Computed values

formula; case; functional; remark; activation energy from the adsorbed reactant [eV]
reaction Mo((CH3)3CN)(N(CH3)2)* → Mo((CH3)3CN)* + N(CH3)2* on Mo(110); -; optB88-vdW//rev-vdW-DF2; the same calculation in rev-vdW-DF2 missed its lab check; 0.70
reaction Ru(dmbd)(CO)2* → Ru(CO)2* + dmbd* on Ru(10-15); dmbd: 2,3-dimethylbutadiene; r2SCAN+rVV10//rev-vdW-DF2; "the same calculation in rev-vdW-DF2 missed its lab check; a bond is so stretched that an adsorbate may be little more than its pieces"; 0.49